Simulation summary

- amorphous InGaZnO_x (In/Ga/Zn molar ratio 1/3/6), Zn atom (neighbours O at 1.91, 1.96 and 2.02 Å; H at 1.67 Å; nearest metal Zn at 2.88 Å; 1.67 Å from the defect) at an O vacancy with one H 2.4 Å away (charge -1; as H on metal; the missing O was bonded to 2 In, 1 Ga and 1 Zn; the metals nearest to the vacant site are In at 1.7 Å, Ga at 1.9 Å, Zn at 2.3 Å, In at 2.6 Å and Zn at 3.4 Å): HSE06 ΔSCF on r2SCAN geometries (remark: not checked against measurements; a learned potential made the glass; it may ionize in a larger cell; metals trap two of the electrons, and in HSE06 such forms are almost never as stable as charge +1; without the cell's charged background, about 0.2 eV higher per unit of positive charge) core-electron binding energy shift ΔCEBE of Zn 2p from the Zn mean in the defect-free film -0.20 eV
- amorphous Ga-Zn oxide (Ga:Zn = 2:1), Zn atom (with a share of the trapped electrons; neighbours O at 2.03, 2.06 and 2.44 Å; nearest metal Ga at 2.43 Å; 1.74 Å from the defect) at an O vacancy (charge 0; the missing O was bonded to 2 Ga and 1 Zn; nearest metals Ga at 1.7 Å, Zn at 1.7 Å, Ga at 2.4 Å, Ga at 3.2 Å and Ga at 3.5 Å): r2SCAN ΔSCF (remark: not checked against measurements; a learned potential made the glass) core-electron binding energy shift ΔCEBE of Zn 2p from the Zn mean in the defect-free film 0.38 eV
- a-SiO2-coated a-InGaZnO4, Zn atom (bonded to 4 O at 1.88 to 2.08 Å; 2.0 Å from the defect's centre; 1.1 Å into the amorphous InGaZnO4 from the interface) at an O vacancy (charge +2; 2.2 Å into the amorphous InGaZnO4 from the interface) in a stack: PBEsol ΔSCF on HSE06 geometries (remark: atoms' shifts narrowly missed their lab check; one small model of the interface; includes a wider rearrangement of the stack; an unsure alignment; the defect has rebonded away from its first site) change in the same atom's Zn 2p binding energy on introducing the defect 0.05 eV, initial-state part of the defect-induced Zn 2p BE shift (same atom, with vs. without the defect) 0.14 eV, final-state component of the Zn 2p CLS vs. the same atom in the defect-free cell -0.09 eV
- amorphous gallium zinc oxide with an atomic Ga:Zn ratio of 1:2, Zn atom (neighbours O at 1.85, 1.88 and 1.92 Å; nearest metal Ga at 3.01 Å), melt-quench model no. 5, without defects: HSE06 ΔSCF on r2SCAN geometries (remark: not checked against measurements; a learned potential made the glass) core-electron binding energy shift ΔCEBE of Zn 2p from the Zn mean in the defect-free film 0.28 eV
- amorphous indium zinc oxide with an atomic In:Zn ratio of 2:1, Zn atom (neighbours O at 1.87, 1.95 and 2.16 Å; H at 1.60 Å; nearest metal Zn at 2.61 Å; 1.6 Å from the defect) at an O vacancy holding two H (charge 0; as two H on metals; the missing O was bonded to 1 In and 2 Zn; nearest metals Zn at 2.0 Å, In at 2.1 Å, Zn at 2.3 Å, In at 3.4 Å and In at 3.4 Å): r2SCAN ΔSCF (remark: not checked against measurements; a learned potential made the glass) core-electron binding energy shift ΔCEBE of Zn 2p from the Zn mean in the defect-free film 0.35 eV
- amorphous InGaZnO_x (In/Ga/Zn molar ratio 1/1/4), Zn atom (neighbours O at 1.83, 2.02, 2.07 and 2.07 Å; nearest metal Zn at 2.60 Å; 2.44 Å from the defect) at interstitial H (charge +1; as a hydroxyl; nearest metals Zn at 2.4 Å, Zn at 2.4 Å, Zn at 2.5 Å, Zn at 2.7 Å and In at 2.7 Å): LAK ΔSCF on r2SCAN geometries (remark: not checked against measurements; a learned potential made the glass; without the cell's charged background, about 0.2 eV higher per unit of positive charge) core-electron binding energy shift ΔCEBE of Zn 2p from the Zn mean in the defect-free film 0.54 eV
- amorphous gallium zinc oxide with an atomic Ga:Zn ratio of 5:1, Zn atom (neighbours O at 1.87, 1.98, 2.00 and 2.47 Å; nearest metal Zn at 2.87 Å; 3.32 Å from the defect) at an O vacancy (charge +2; the missing O was bonded to 3 Ga; nearest metals Ga at 2.3 Å, Ga at 2.3 Å, Ga at 2.9 Å, Ga at 3.0 Å and Zn at 3.3 Å): LAK ΔSCF on r2SCAN geometries (remark: not checked against measurements; a learned potential made the glass; includes a lasting rearrangement of the glass; without the cell's charged background, about 0.2 eV higher per unit of positive charge) core-electron binding energy shift ΔCEBE of Zn 2p from the Zn mean in the defect-free film 0.58 eV
- amorphous In-Ga-Zn oxide (In:Ga:Zn = 5:1:6), nearest metal to an H on metal at an O vacancy holding one H (charge -1; with two electrons trapped on metals): LAK ΔSCF on r2SCAN geometries (remark: not checked against measurements; a learned potential made the glass; without the cell's charged background, about 0.2 eV higher per unit of positive charge; most sites may ionize in a larger cell; some sites aren't minima in HSE06; some sites include a lasting rearrangement of the glass; most sites are probably less stable than at charge +1) ΔEB(Zn 2p) relative to the Zn average in the defect-free film (mean of 13 sites where the atom is Zn) 0.14 eV, ΔEB(Zn 2p) relative to the Zn average in the defect-free film (minimum of 13 Zn sites) -0.14 eV, Zn 2p core-level binding energy shift relative to the Zn average in the defect-free film (maximum over 13 sites where the atom is Zn) 0.44 eV
- β-Ga2O3 in C2/m, Zn on Ga's site next to a vacancy of O, charge +1, on the O site with 3 Ga at 1.84 to 1.94 Å and the Ga site with 4 O at 1.84 to 1.87 Å, atom: Zn with 3 O at 1.84 to 1.86 Å, part of the defect: HSE06 ΔSCF on r2SCAN geometries (remark: such values missed their lab check, which had only other elements) Zn 2p core-level binding energy shift relative to substitutional Zn on the Ga site in charge state -1 1.73 eV
- amorphous InGaZnO_x (In/Ga/Zn molar ratio 1/1/2), Zn atom (with a share of the trapped electrons; neighbours O at 2.03 and 2.06 Å; H at 1.72 Å; nearest metal Zn at 2.42 Å; 1.52 Å from the defect) at an O vacancy with one H 2.4 Å away (charge -1; as H on metal; the missing O was bonded to 1 In, 1 Ga and 2 Zn; the metals nearest to the vacant site are Zn at 1.5 Å, Zn at 1.6 Å, In at 2.0 Å, Ga at 3.0 Å and Ga at 3.6 Å): LAK ΔSCF on r2SCAN geometries (remark: not checked against measurements; a learned potential made the glass; it may ionize in a larger cell; metals trap two of the electrons, and in HSE06 such forms are almost never as stable as charge +1; includes a lasting rearrangement of the glass; without the cell's charged background, about 0.2 eV higher per unit of positive charge) core-electron binding energy shift ΔCEBE of Zn 2p from the Zn mean in the defect-free film -0.03 eV
- amorphous InGaZnO_x (In/Ga/Zn molar ratio 3/2/1), Zn atom (neighbours O at 1.94, 2.00 and 2.09 Å; H at 1.53 Å; nearest metal Ga at 3.02 Å; 1.53 Å from the defect) at an O vacancy holding two H (charge 0; as two H on metals; the missing O was bonded to 1 In, 1 Ga and 1 Zn; nearest metals Ga at 1.8 Å, Zn at 1.9 Å, In at 2.2 Å, Ga at 3.2 Å and Ga at 3.5 Å): r2SCAN ΔSCF (remark: not checked against measurements; a learned potential made the glass) core-electron binding energy shift ΔCEBE of Zn 2p from the Zn mean in the defect-free film 0.15 eV
- cubic zinc selenide, nitrogen–vacancy defect pair (N(Se)–Va(Se)), charge -1, atom: Zn with 1 N at 1.91 Å and 2 Se at 2.46 Å, 1.9 Å from the defect: r2SCAN ΔSCF (remark: such values missed their lab check, which had only other elements) Zn 2p core-level shift relative to the perfect crystal -0.18 eV, initial-state term of ΔEB(Zn 2p) (defective minus perfect crystal) -0.24 eV, final-state term of the Zn 2p CLS (referenced to the defect-free bulk) 0.06 eV
- amorphous InGaZnO_x (In/Ga/Zn molar ratio 3/1/1), Zn atom (with a share of the trapped electrons; neighbours O at 1.89, 1.98 and 2.27 Å; nearest metal Ga at 2.33 Å; 1.76 Å from the defect) at an O vacancy with one H 3.9 Å away (charge -1; as H on metal; the missing O was bonded to 2 In and 1 Zn; the metals nearest to the vacant site are Ga at 1.1 Å, Zn at 1.8 Å, Zn at 2.0 Å, In at 3.3 Å and Zn at 3.4 Å): HSE06 ΔSCF on r2SCAN geometries (remark: not checked against measurements; a learned potential made the glass; it may ionize in a larger cell; metals trap two of the electrons, and in HSE06 such forms are almost never as stable as charge +1; without the cell's charged background, about 0.2 eV higher per unit of positive charge) core-electron binding energy shift ΔCEBE of Zn 2p from the Zn mean in the defect-free film -0.16 eV
- amorphous InGaZnO_x (In/Ga/Zn molar ratio 4/1/1), Zn atom (neighbours O at 1.93, 1.93, 1.97 and 1.99 Å; nearest metal Ga at 3.15 Å), melt-quench model no. 7, without defects: HSE06 ΔSCF on r2SCAN geometries (remark: not checked against measurements; a learned potential made the glass) core-electron binding energy shift ΔCEBE of Zn 2p from the Zn mean in the defect-free film -0.32 eV
- amorphous InGaZnO_x (In/Ga/Zn molar ratio 1/4/1), Zn atom (neighbours O at 1.88, 1.89, 2.06 and 2.49 Å; nearest metal Ga at 2.92 Å; 2.95 Å from the defect) at interstitial H (charge +1; as a hydroxyl; nearest metals Ga at 2.3 Å, Ga at 2.6 Å, In at 2.7 Å, Zn at 3.0 Å and Ga at 3.2 Å): HSE06 ΔSCF on r2SCAN geometries (remark: not checked against measurements; a learned potential made the glass; without the cell's charged background, about 0.2 eV higher per unit of positive charge) core-electron binding energy shift ΔCEBE of Zn 2p from the Zn mean in the defect-free film 0.99 eV
- amorphous gallium zinc oxide with an atomic Ga:Zn ratio of 1:1, Zn atom (with a share of the trapped electrons; neighbours O at 1.94, 1.94 and 2.03 Å; nearest metal Ga at 2.36 Å; 5.75 Å from the defect) at interstitial H (charge -1; as a hydroxyl; nearest metals Ga at 2.4 Å, Zn at 2.5 Å, Zn at 2.5 Å, Ga at 2.8 Å and Ga at 3.0 Å): LAK ΔSCF on r2SCAN geometries (remark: not checked against measurements; a learned potential made the glass; metals trap two of the electrons; without the cell's charged background, about 0.2 eV higher per unit of positive charge) core-electron binding energy shift ΔCEBE of Zn 2p from the Zn mean in the defect-free film -0.74 eV
- zinc-blende ZnS in F-43m, vacancy of S next to interstitial H, charge +1, atom: Zn with 1 H at 1.79 Å and 3 S at 2.33 to 2.39 Å, 1.8 Å from the defect: HSE06 ΔSCF on r2SCAN geometries (remark: such values missed their lab check, which had only other elements) Zn 2p core-level shift relative to the perfect crystal 0.60 eV
- amorphous indium zinc oxide with an atomic In:Zn ratio of 1:3, Zn atom (with a share of the trapped electrons; neighbours O at 1.94, 2.08 and 2.11 Å; nearest metal Zn at 2.45 Å; 2.38 Å from the defect) at interstitial H (charge -1; as a hydroxyl; nearest metals Zn at 2.4 Å, Zn at 2.4 Å, Zn at 2.7 Å, Zn at 2.8 Å and Zn at 2.9 Å): LAK ΔSCF on r2SCAN geometries (remark: not checked against measurements; a learned potential made the glass; it may ionize in a larger cell; metals trap two of the electrons, and in HSE06 such forms are almost never as stable as charge +1; includes a lasting rearrangement of the glass; without the cell's charged background, about 0.2 eV higher per unit of positive charge) core-electron binding energy shift ΔCEBE of Zn 2p from the Zn mean in the defect-free film -0.18 eV
- amorphous indium zinc oxide with an atomic In:Zn ratio of 1:2, Zn atom (neighbours O at 1.93, 1.94, 2.01 and 2.05 Å; nearest metal Zn at 2.85 Å; 2.39 Å from the defect) at interstitial H (charge +1; as a hydroxyl; nearest metals Zn at 2.4 Å, Zn at 2.4 Å, Zn at 2.5 Å, Zn at 2.6 Å and In at 2.8 Å): r2SCAN ΔSCF (remark: not checked against measurements; a learned potential made the glass; without the cell's charged background, about 0.2 eV higher per unit of positive charge) core-electron binding energy shift ΔCEBE of Zn 2p from the Zn mean in the defect-free film 0.35 eV
- amorphous In-Ga-Zn oxide (In:Ga:Zn = 4:2:3), Zn atom (neighbours O at 1.92, 1.99 and 2.00 Å; H at 1.58 Å; nearest metal In at 3.02 Å; 1.58 Å from the defect) at an O vacancy with one H 3.7 Å away (charge -1; as H on metal; the missing O was bonded to 1 In, 1 Ga and 2 Zn; the metals nearest to the vacant site are Zn at 1.6 Å, In at 2.0 Å, In at 2.2 Å, Zn at 2.3 Å and Ga at 3.0 Å): HSE06 ΔSCF on r2SCAN geometries (remark: not checked against measurements; a learned potential made the glass; it may ionize in a larger cell; metals trap two of the electrons, and in HSE06 such forms are almost never as stable as charge +1; without the cell's charged background, about 0.2 eV higher per unit of positive charge) core-electron binding energy shift ΔCEBE of Zn 2p from the Zn mean in the defect-free film -0.12 eV
- amorphous Al2O3 on amorphous In3GaZn2O8, Zn atom (bonded to 4 O at 1.95 to 2.07 Å; 1.3 Å from the defect's centre; 0.7 Å into the amorphous In3GaZn2O8 from the interface) at an In vacancy with added 2 H (charge +1; 1.5 Å into the amorphous In3GaZn2O8 from the interface) in a stack: HSE06 ΔSCF (remark: atoms' shifts narrowly missed their lab check; one small model of the interface; includes a wider rearrangement of the stack) change in the same atom's Zn 2p binding energy on introducing the defect 0.69 eV
- amorphous In-Zn oxide (In:Zn = 5:1), Zn atom (neighbours O at 1.95, 1.96, 2.02 and 2.05 Å; nearest metal Zn at 3.10 Å), defect-free, quenched sample 7: r2SCAN ΔSCF (remark: not checked against measurements; a learned potential made the glass) core-electron binding energy shift ΔCEBE of Zn 2p from the Zn mean in the defect-free film 0.02 eV
- amorphous indium zinc oxide with an atomic In:Zn ratio of 1:5, Zn atom (with a share of the trapped electrons; neighbours O at 1.92, 2.01 and 2.01 Å; nearest metal In at 2.52 Å; 1.91 Å from the defect) at an O vacancy with one H 3.5 Å away (charge -1; as H on metal; the missing O was bonded to 1 In and 3 Zn; the metals nearest to the vacant site are In at 1.6 Å, Zn at 1.9 Å, Zn at 2.6 Å, Zn at 2.6 Å and Zn at 3.0 Å): r2SCAN ΔSCF (remark: not checked against measurements; a learned potential made the glass; metals trap two of the electrons, and in HSE06 such forms are almost never as stable as charge +1; includes a lasting rearrangement of the glass; without the cell's charged background, about 0.2 eV higher per unit of positive charge) core-electron binding energy shift ΔCEBE of Zn 2p from the Zn mean in the defect-free film 0.40 eV
- a-Al2O3-coated a-InGaZnO4, Zn atom (bonded to 4 O at 1.94 to 2.04 Å; 3.0 Å from the defect's centre; 6.7 Å into the amorphous InGaZnO4 from the other interface) at an O vacancy with added 2 H (charge +4; 6.3 Å into the amorphous InGaZnO4 from the interface) in a stack: PBEsol ΔSCF on HSE06 geometries (remark: atoms' shifts narrowly missed their lab check; one small model of the interface; includes a wider rearrangement of the stack; an unsure alignment; the passivant doesn't stay bonded at the defect) Zn 2p binding energy shift relative to the average inside the defect-free amorphous InGaZnO4 0.99 eV, initial-state Zn 2p CLS vs. the mean line of the defect-free a-InGaZnO4 interior 1.02 eV, final-state contribution to the Zn 2p core-level shift relative to the mean line inside defect-free amorphous InGaZnO4 -0.03 eV
- amorphous In-Zn oxide (In:Zn = 1:1), Zn atom (with a share of the trapped electrons; neighbours O at 1.87, 1.94 and 2.05 Å; nearest metal In at 2.71 Å; 2.23 Å from the defect) at an O vacancy (charge 0; the missing O was bonded to 1 In and 3 Zn; nearest metals In at 1.5 Å, Zn at 1.9 Å, Zn at 2.2 Å, Zn at 2.9 Å and Zn at 3.3 Å): LAK ΔSCF on r2SCAN geometries (remark: not checked against measurements; a learned potential made the glass) core-electron binding energy shift ΔCEBE of Zn 2p from the Zn mean in the defect-free film -0.10 eV